Calculated properties

ZrGaSe (space group P4/nmm), neutral Se-on-Ga antisite, supercell of 24 atoms; r2SCAN; density of states within about 0.4 eV of the Fermi level: 0.283 states/eV per atom
Y2PdGa7 (space group P-4m2); PBEsol; density of states within about 0.4 eV of the Fermi level: 0.309 states/eV per atom